Formula & Symmetry & System & Theory & Remark & Result & expt. \\
\hline
tungsten nitride (W2N3) & - & sheet & LDA & - & work function Φ 7.25 eV & - \\
C15 Ir2Sc & - & Ir_{Sc} (q = 0) defect, 24-atom cell, Ir-rich & GGA-PBEsol & - & formation energy E_f 1.55 eV & - \\
CaCuBi2 & P4/nmm & Sb substituting for Bi (8-fold site), 1 in 16 & GGA-PBEsol & doubtful & electronic density of states near the Fermi level (within about 0.4 eV) 0.447 states/eV per atom & - \\
paratellurite (TeO2) & - & - & DD-r2SCANH & - & calculated widest band gap in the vicinity of the Fermi level 4.827 eV; calculated energy of the lowest unoccupied state relative to the highest occupied state 4.827 eV & optical gap = 3.75 eV (α) \\